r2SCAN+rVV10//rev-vdW-DF2 run on reaction Ru(CH3C(CH2)C(CH2)CH2)* → Ru* + CH3C(CH2)C(CH2)CH2* on Ru/Si-terminated CsCl-type RuSi(110) (remark: this method puts whole depositions too far uphill) finished: reaction energy with each species adsorbed separately = 1.26 eV